Cu<sub>2</sub>GaAlTe<sub>4</sub> in No. 82 | PBEsol (remark: doubtful) | mean electron effective mass: 0.20 m_e